Calculated properties

CdTiTeO6 (P312), (11-20) surface, 10.3 Å film
functional: HSE
theoretical smallest direct gap: 3.784 eV

Sc₂C (P3̄m1), Pt substituting for Sc, on 1 of 18 sublattice sites
functional: r²SCAN
substitution energy: 0.42 eV

BaAg₂SnTeS₂Se (P1)
functional: MACE-MPA-0 (machine-learned potential)
remark: doubtful: the cell and its end members may not have kept one structure
energy of mixing from BaAg2SnS3Se and BaAg2SnTe3Se in the P1 structure: 9.030 meV/atom

Ca3Mg6Sb2PAs3 (P31m)
functional: r2SCANh
volume: 24.6 Å³ per atom

L12 MnNi₃ (Pm3̄m), Lu substituting for Mn, on 1 of 8 sublattice sites
functional: r²SCAN
density of states within about 0.4 eV of the Fermi level: 0.618 states/eV per atom
spin polarisation near the Fermi level: -31.21 %
net spin moment of the cell: 39.02 μB
largest spin moment on one atom: 3.630 μB

Mg₅PdZn₂ (Fmmm)
functional: HSE
density of states within about 0.4 eV of the Fermi level: 0.275 states/eV per atom

alpha-TeO2 (P41212)
functional: HISS
theoretical widest gap near the Fermi level: 4.881 eV
theoretical gap between filled and empty levels: 4.881 eV
experiment: optical gap 3.75 eV (α)

Fe₃Pt₂Pd (P2/m), (001) slab, 13.0 Å thick layer
functional: GGA-PBEsol
surface energy: 2.03 J/m²

Co₂ZnGe (P4/mmm), (110) slab, 10.0 Å thick layer
functional: v2-sregTM
work function: 4.89 eV

Zr2MoCu (Fm-3m), neutral Mo vacancy, 32-atom cell, from the pure elements
functional: r²SCAN
formation energy: 0.61 eV

SnSTe (Imma), (110) slab, 5.5 Å thick layer
functional: HSE
ionization energy: 4.99 eV

V₅Ge (Cmmm), (010) slab, 12.2 Å thick layer
functional: optB88-vdW
work function: 4.95 eV

La₃Zn₂ (I4/mmm), (001) slab, 9.5 Å thick layer
functional: HSE
remark: doubtful: it includes the strain energy of another functional's geometry
surface energy: 0.66 J/m²

PdSnSe3, Bi substituting for Se (next to 3 Pd) in a sheet, 1 in 12
functional: r²SCAN
substitution energy: 0.38 eV

RbBaBr3 (Pmmn), (100) surface, 7.3 Å film
functional: r²SCAN
electron affinity: 1.16 eV

Mg₃Zn₄O₇ (C2/m), neutral antisite Mg on the Zn sublattice (site 1 of 2), vs. pure elements, 42 atoms/cell
functional: r²SCAN
formation energy: -2.90 eV

Pb₄SSeTe₂ (R3̄m), P substituting for Se, on 1 of 4 sublattice sites
functional: PET-OMAD-S (machine-learned potential)
substitution energy: 1.36 eV

L12 TaCo₃ (Pm3̄m), (311) slab, 6.5 Å thick layer
functional: GGA-PBEsol
magnetic moment: 0.63 μB per atom

ordered MgIn₀.₅Ga₀.₅ (P4/mmm)
functional: HSE
density of states within about 0.4 eV of the Fermi level: 0.342 states/eV per atom

Cr₂₃C₆ (Fm3̄m), Lu substituting for Cr (3-fold site), on 1 of 23 sublattice sites
functional: HSE
substitution energy: 1.33 eV

Rh₃Al₄ (R3̄m), (0001) slab, 13.4 Å thick layer
functional: HSE
work function: 4.43 eV

Ta₃W₄ (I4/mmm)
functional: r²SCAN
density of states within about 0.4 eV of the Fermi level: 0.590 states/eV per atom

YMn2Al2C (P4/mmm), Ge substituting for C, 1 in 4
functional: r²SCAN
density of states within about 0.4 eV of the Fermi level: 0.428 states/eV per atom
spin polarisation near the Fermi level: 6.08 %
net spin moment of the cell: 21.89 μB
largest spin moment on one atom: 3.061 μB

Ta₅Mn₄Fe (P4/mmm), (101) slab, 8.9 Å thick layer
functional: PET-OMat-S (machine-learned potential)
surface energy: 3.07 J/m²